orthorhombic GaAlAs<sub>2</sub> [C222], biaxially strained by +1.5% in the (010) plane; GFN1-xTB (tight binding); volume 23.1 Å³ per atom
tetragonal ScAgC<sub>2</sub> [P4/nmm]; PBE; volume 13.0 Å³ per atom
BaPbTi2O6 [Imm2], -0.5% biaxial strain in the (001) plane; r2SCAN; volume 12.7 Å³ per atom
rhombohedral ScBi<sub>2</sub>TiO<sub>6</sub> [R3]; PBE; volume 13.3 Å³ per atom
tetragonal In<sub>3</sub>AsSb<sub>2</sub> [I-4m2]; PBE; volume 34.6 Å³ per atom
HgSb [Pbca]; r2SCAN+D4; volume 29.6 Å³ per atom
monoclinic CuGaW<sub>2</sub>O<sub>8</sub> [C2/c], biaxially strained by -2% in the (100) plane; r2SCAN; volume 10.6 Å³ per atom
phenacite-type Ge<sub>3</sub>N<sub>4</sub>, biaxially strained by -1.5% in the (0001) plane; PBE; volume 12.6 Å³ per atom
hexagonal TiMoS<sub>2</sub>Te<sub>2</sub> [P-6m2], biaxially strained by -0.75% in the (0001) plane; LDA; volume 20.5 Å³ per atom
orthorhombic GaAlPSb [Pmm2]; r2SCAN+D3(BJ); volume 24.2 Å³ per atom
monoclinic HfZrO<sub>4</sub> [Pc]; r2SCAN; volume 11.2 Å³ per atom
Ag2NiSn [Pm]; PBEsol; volume 16.3 Å³ per atom
orthorhombic MgZnO<sub>2</sub> [Pmn2<sub>1</sub>]; rigid-ion Morse (force field); volume 11.8 Å³ per atom
trigonal Cu<sub>2</sub>InGaO<sub>4</sub> [P-3m1]; LDA; volume 12.0 Å³ per atom
trigonal SiGe [P-3m1], under uniaxial strain of -3% in the [0001] direction; LDA; volume 20.1 Å³ per atom
trigonal GaAl<sub>2</sub>P<sub>3</sub> [P3m1]; PBE; volume 20.9 Å³ per atom